BaAl2Te4 (I422) / revPBE / computed minimum direct energy gap 1.774 eV
trigonal PbSiC2 (P3m1, no. 156) / DFT (LDA) / cell volume per atom 13 Å^3/atom